First-principles data

crystal & space group & case & functional & remark & result \\
\hline
intermetallic CaAu2In2 & I4/mmm & - & WC & - & calculated band gap 0.00 eV \\
Cd4S3Te & P-4m2 & Sb incorporated on the S sublattice (SbS) (site 2 of 2), 1 in 12 & M08-SO & doubtful & calculated widest gap near the Fermi level 0.402 eV; net spin moment of the cell 1 μB; largest spin moment on one atom 0.458 μB \\
BeP2 & C2/c & Al substituting for P (site 1 of 5), 1 in 16 & hybrid DFT (HSE06) & doubtful: it includes the strain energy of another functional's geometry & substitution energy 2.46 eV \\
Zr2N2O(101) surface & I4/mmm & 11.3 Å film & r2SCAN+D3(BJ)-ATM & - & ionization energy 5.06 eV \\
intermetallic Sc4PdAu2Ga & R-3m & neutral antisite Sc on the Pd sublattice (ScPd), 32-atom cell & hybrid DFT (HSE06) & - & density of states within about 0.4 eV of the Fermi level 0.561 states/eV per atom \\
intermetallic V4Al3(100) surface & I4/mmm & 7.8 Å film & r2SCAN+rVV10 & doubtful: it includes the strain energy of another functional's geometry & surface energy 2.70 J/m² \\
barium calcium arsenide BaCaAs2 & P-6m2 & (11-20) slab, 14.2 Å film & DFT (LDA) & doubtful: it includes the strain energy of another functional's geometry & surface energy 0.81 J/m² \\
Co3Ga & - & (100) film, about 7 Å thick, with Al for the outermost Ga & hybrid DFT (HSE06) & - & magnetic moment 1.18 μB per atom \\
intermetallic Sc2NiAg & P4/mmm & - & hybrid DFT (HSE06) & - & density of states within about 0.4 eV of the Fermi level 0.574 states/eV per atom \\
ruthenium palladium arsenide RuPdAs & F-43m & (110) slab, 8.1 Å film & hybrid DFT (HSE06) & - & work function 4.73 eV \\
InGa3P2As2 & Amm2 & S incorporated on the As sublattice (SAs), 1 in 8 & r2SCAN+D3(BJ) & - & substitution energy 0.27 eV \\
titanium platinum nickel germanide Ti3Pt2NiGe3 & Imm2 & - & DFT (r2SCAN) & - & formation energy -0.89 eV per atom \\